Simulation summary

- amorphous InGaZnO4, In atom (neighbours O at 2.11, 2.15, 2.18, 2.26, 2.27 and 2.51 Å; nearest metal In at 3.16 Å; 5.72 Å from the defect) at an O vacancy holding one H (charge 0; as H on metal; the missing O was bonded to 1 Ga and 2 Zn; nearest metals Zn at 1.8 Å, Ga at 1.9 Å, Zn at 2.0 Å, Zn at 2.7 Å and Zn at 3.3 Å): r2SCAN (remark: a learned potential made the glass; it may ionize in a larger cell; this form is never the stable one in HSE06) net s spin on the atom (in its PAW sphere) 0.001 electrons, net p spin on the atom (in its PAW sphere) 0.000 electrons, net d spin on the atom (in its PAW sphere) 0.000 electrons
- amorphous In-Ga-Zn-O (In:Ga:Zn = 1:4:1), O atom (neighbours Ga at 1.90 Å (which has 4 O), Ga at 1.91 Å (3 O), In at 2.08 Å (4 O); 2.65 Å from the defect) at an O vacancy holding one H (charge 0; as H on metal; the missing O was bonded to 3 Ga; nearest metals Ga at 1.8 Å, Ga at 2.1 Å, Ga at 2.3 Å, Zn at 2.8 Å and Ga at 3.1 Å): r2SCAN (remark: a learned potential made the glass; this form is never the stable one in HSE06) net s spin on the atom (in its PAW sphere) 0.007 electrons, net p spin on the atom (in its PAW sphere) 0.039 electrons